Computed values

HSE06 predicts that Tl₂NbCl₆ (thallium niobium chloride) in I4/mmm, tetragonal has a computed band gap of 1.44 eV.
r2SCAN predicts that TaFeRhZn intermetallic in F4̄3m, cubic has a computed band gap of 0.00 eV.
r2SCAN+rVV10 gives RbCuHgSe₂ (rubidium copper mercury selenide) in P2/c, monoclinic a computed band gap of 1.28 eV.
HSE06 predicts that Ba2ScPaS6 in P21/c has a computed band gap of 2.87 eV.
HSE06 predicts that La₁₂Sn₅S₂₈ (lanthanum tin sulfide) in P1, triclinic has a computed band gap of 2.41 eV.
HSE06 gives C₁₂H₁₂NO₂P in P2₁, monoclinic a computed band gap of 4.92 eV.
HSE06 gives KBeCrS₃ (potassium beryllium chromium sulfide) in Cmcm, orthorhombic a computed band gap of 2.35 eV.
HSE06 predicts that RbAgTiF6 in P312 has a computed band gap of 4.66 eV.
HSE06 gives BaAu₄Bi₂ intermetallic in I4/mmm, tetragonal a computed band gap of 0.00 eV.
HSE06 gives NiSnSe (nickel tin selenide) in P2₁3, cubic a computed band gap of 0.00 eV.
r2SCAN gives Li4Th3Si4 in Immm a computed band gap of 0.00 eV.
r2SCAN gives SrMgAg₂Ge (strontium magnesium silver germanide) in Imm2, orthorhombic a computed band gap of 0.00 eV.